Crystal & System & Functional & Remark & Peak cross-section of the O K-edge absorption (1st of 2 peaks) [Mb] & Peak cross-section of the O K-edge absorption (2nd of 2 peaks) [Mb] \\
\hline
amorphous InGaZnO4 & O atom (neighbours Zn at 1.94 Å (which has 4 O), In at 2.14 Å (5 O), In at 2.14 Å (5 O), In at 2.34 Å (7 O)), defect-free, quenched sample 7, 1 eV broadening, energy scale calibrated to ZnO's measured peak & r2SCAN with half a core hole & not checked against measurements; a learned potential made the glass & 0.98 & 1.00 \\